mercury indium iodide (Hg3In4I4) in P-1, triclinic
functional: r²SCAN+rVV10
ΔE_hull: 45 meV per atom
cohesive energy Ec: 2.03 eV per atom
calculated density: 6.96 g cm⁻³
spin-orbit-corrected formation energy per atom: -0.310 eV per atom

Na5Nd4Ge4O16F in I-4, tetragonal
functional: r²SCAN shifted to the HSE06 gap
static index of refraction (electronic only): 1.76
ε∞: 3.09
index of refraction at 589 nm: 1.78
double refraction at long wavelengths: 0.006
birefringence Δn at 589 nm: 0.006
Abbe coefficient: 48

cesium lead manganese chloride (Cs3PbMn2Cl9) in P-3m1, trigonal
functional: hybrid DFT (HSE06)
largest unsigned sphere-projected magnetic moment among manganese sites: 4.47 Bohr magnetons

lanthanum rhodium copper phosphide (La2Rh3CuP4) in P-4m2, tetragonal
functional: DFT (r2SCAN)
remark: metallic, and in good metals electrons carry most of the heat
bulk-to-shear modulus ratio: 2.29
longitudinal wave velocity: 5.52 km s⁻¹
speed of sound (transverse waves): 2.90 km s⁻¹
Debye velocity: 3.24 km s⁻¹
θD: 376 K
lower limit of lattice thermal conductivity: 0.95 W/(m K)

Ca2SeAt2 in R-3m
functional: r²SCAN+rVV10 shifted to the HSE06 gap
photon energy hν at the 1 per micron onset of direct absorption: 3.73 eV
computed absorption onset relative to the band gap: 0.46 eV
photon energy hν at the 10 per micron onset of direct absorption: 4.00 eV
direct-transition absorption coefficient α(589 nm): 0.00 per μm
ideal PCE at 0.5 μm absorber thickness (direct transitions only): 0.4 %

hafnium zirconium antimonide (Hf2ZrSb) in Cmcm, orthorhombic
functional: DFT (r2SCAN)
5p-projected electron count per Sb site in the occupied bands: 3.7
DOS-weighted average of E − EF over occupied Sb 5p states: -3.87 eV

intermetallic Ca2AgZn7 in P-4m2, tetragonal
functional: DFT (r2SCAN)
ε′(633 nm): -20
imaginary relative permittivity (2nk) at 633 nm: 9.2

intermetallic Ta2VIr in Fm-3m, cubic
functional: DFT (r2SCAN)
shear elastic modulus: 99.6 GPa
Young's modulus E: 265 GPa
Poisson's ratio (μ): 0.33
calculated density: 16 g cm⁻³
inverse volume compressibility: 257 GPa
A^U: 0.52